Computed values

crystal  symmetry  method  formation enthalpy [eV atom⁻¹]  experiment
Cs3InPu2Br9  C2/m  r2SCAN+rVV10  -1.8  -
SrPdIO6  C2  r²SCAN  -1.1  -
La4GeAsS2  P2/m  r2SCAN+rVV10  -2.0  -
NiMnVS4  Imma  r²SCAN  -0.9  -
RbCoScS3  P21/m  r²SCAN  -1.5  -
Sr4Pd5ZnP6  Immm  r²SCAN  -0.9  -
BaPH  R3m  r²SCAN  -0.9  -
Al2Si2O5(OH)4  Cc  r2SCAN+rVV10  -2.5  formation enthalpy = -983.5 kcal/mol (dickite, 298 K)
C15H9NO4  P-1  r2SCAN+rVV10  -0.1  -
Hf2Ru3Si4  C2/c  r²SCAN  -0.9  -
La4Rh3Ge  Pmm2  r²SCAN  -0.8  -
YPd4Zn8  I4/mmm  r²SCAN  -0.5  -